Simulation summary

PBEsol+D3(BJ) gives Ca3Sr2Ba [No. 123] a mean density of states in a window of roughly ±0.2 eV centred on EF of 1.392 states/eV per atom.
r²SCAN+D3(BJ) predicts that AlClBr2 [No. 1] has a volume per atom of 26 A^3/atom.
DFT-PBEsol gives Pb3Ge5 [Pmm2] (on the lattice of Sn3Ge5) a mean density of states in a window of roughly ±0.2 eV centred on EF of 0.152 states/eV per atom.
MACE-MPA-0 (machine-learned potential) gives Sc2SeP [No. 194] (remark: without LO-TO splitting) a maximum zone-center phonon frequency (no LO-TO splitting) of 311 cm-1.
DFT (r2SCAN) gives Ag3SeF [No. 146] a ρ of 6.924 g/cm^3, an average nearest-neighbor distance of 2.347 Å, a unit cell dimension a of 6.362 Å, a c of 8.655 Å and a mean distance d_avg of the 6 nearest atoms from the Se site of 2.624 Å.
DFT (r2SCAN) predicts that ZnPdYGe2 [No. 119] has a formation energy from the elements of -0.7 eV atom⁻¹.
DFT-PBEsol gives HfCo2Si2 [No. 139] (at 2 GPa) a volume per atom of 13 A^3/atom.
DFT (r2SCAN) predicts that Pb3SSe2 [C2/c] has a formation energy from the elements of -0.7 eV atom⁻¹.
SevenNet-l3i5 (machine-learned potential) gives L12 Pd3Cr [No. 221] (remark: not the ground state) a volume per atom of 15 A^3/atom.
DFT (LDA) predicts that GaPtV [No. 216] has a volume per atom of 16 A^3/atom.
TASK gives Al3P2As [C222] an effective mass of electrons of 0.30 mₑ.
DFT-PBEsol gives MoZrSi2 [No. 25] a ρ of 6.288 g/cm^3, an average nearest-neighbor distance of 2.627 Å, a unit cell dimension a of 3.186 Å, a length of lattice vector b of 4.076 Å, a c of 4.947 Å and a mean distance d_avg of the 12 nearest atoms from the Zr site of 2.896 Å.
r²SCAN+D3(BJ)-ATM gives InTaO4 [F-43m] a formation energy from the elements of -2.3 eV atom⁻¹.
hybrid DFT (HSE06) predicts that ordered In0.4Al0.6N [No. 160] (+2% biaxial strain in the (0001) plane, other dimensions held) has a calculated direct gap Eg,dir of 2.074 eV.
DFT (r2SCAN) predicts that W2Ti2N3 [No. 139] has a ρ of 11.24 g/cm^3, an average nearest-neighbor distance of 2.095 Å, a unit cell dimension a of 4.241 Å, a c of 8.303 Å and a mean distance d_avg of the 4 nearest atoms from the W site of 2.098 Å.
r²SCAN+D4+SOC gives ZnAgKS2 [No. 13] a formation energy from the elements of -0.9 eV atom⁻¹.
DFT (LDA) gives In2B2P3Sb [No. 160] a volume per atom of 19 A^3/atom.
hybrid DFT (HSE06) predicts that Al2Pt3PdZr2 [No. 156] has a formation energy from the elements of -1.3 eV atom⁻¹.
DFT (r2SCAN) predicts that Mg6Ca2BaSb6 [No. 162] has a ρ of 4.039 g/cm^3, an average nearest-neighbor distance of 2.932 Å, a unit cell dimension a of 8.158 Å, a c of 7.803 Å, an average distance d_avg from Ca to the 6 nearest atoms of 3.346 Å and an average distance d_avg from Ba to the 6 nearest atoms of 3.417 Å.
DD-RSH-CAM gives NiAs-type MgSe a calculated band gap of 3.6 eV. Experiment gives MgSe (zinc blende, F-43m) a band gap of 4.05 eV (300 K).
DFT (LDA) predicts that Ga2InN2As [No. 156] has a volume per atom of 16 A^3/atom.
BEEF-vdW predicts that Pt2Mo [No. 71] (remark: without LO-TO splitting) has a maximum zone-center phonon frequency (no LO-TO splitting) of 172 cm-1.
DFT-PBEsol gives Nb2Mo2CN3 [No. 25] (on the lattice of Ta2Nb2CN3) a λe-ph of 0.226 and an electron mean free path at 300 K of 10.73 nm.
PET-MAD-S 1.6 (machine-learned potential) predicts that Al7P5Sb2 [No. 160] has a formation energy from the elements of -0.5 eV atom⁻¹.